| Compound | System | Method | Bader charge of the reacting C atom at the transition state [e] | Bader charge of the reacting H atom at the transition state [e] |
|---|---|---|---|---|
| clean (110) surface of tungsten | reaction MoO2(acac)2 → C10H13MoO6* + H* (by C-H scission; MoO2(acac)2 = bis(acetylacetonato)dioxomolybdenum) at a full inhibitor layer of aniline (bound by aniline → C6H6N* + ½ H2; 2.7 per nm²), simulation cell cross-section 1.48 nm² | r2SCAN+rVV10 | -0.11 | -0.17 |